DFT results

Task: estimate the PET-OMat-S (machine-learned potential) result for In2AlAs2Sb (P-3m1).
Answer: min. optical phonon freq. at Γ (imag. as negative) 55.79 cm⁻¹

Q: What does HSEsol give for Mn₂Zr₂CSn₂ (I4/mmm)?
A: The net spin moment is 1.08 Bohr magnetons per atom.